hexagonal vanadium diboride
functional: vdW-DF-cx
electronic density of states near the Fermi level (within about 0.2 eV): 0.403 states/eV per atom
average v$_{F}$: 4.941 10⁵ m/s

W4NS (I-4m2)
functional: AM05
electronic density of states near the Fermi level (within about 0.2 eV): 0.825 states/eV per atom

WMoRuCo (Pmmm)
functional: TPSS
electronic density of states near the Fermi level (within about 0.2 eV): 0.806 states/eV per atom
average v$_{F}$: 5.309 10⁵ m/s

HfTi$_{2}$N$_{3}$ (I4/mmm), (100) biaxial strain, ε = -1.2%
functional: PBE
electronic density of states near the Fermi level (within about 0.2 eV): 0.373 states/eV per atom
energy relative to the unstrained structure: 5.206 meV atom⁻¹
average of the two in-plane principal stresses (tension taken as positive): -6.694 GPa